At the PBEsol level, AlGaSiO5 in Cmc21, No. 36 shows a cell volume per atom of 9.7 Å³ per atom.
According to r2SCAN, Y3Rh2In in P4/mmm, No. 123 has a ΔH_f of -0.81 eV atom⁻¹.
At the PBEsol level, Ti5Ir6Zn in Immm shows a θ_D^el of 357.5 K.
At the PET-OMat-S (machine-learned potential) level, the (110) surface of Au2Zn2Al in Cmc21, No. 36 (12.5 Å thin film) (remark: doubtful: the cells may differ in a second way, such as a distortion that only some of them made, so their differences needn't come from the stated change) shows a surface energy γ of 0.91 J/m².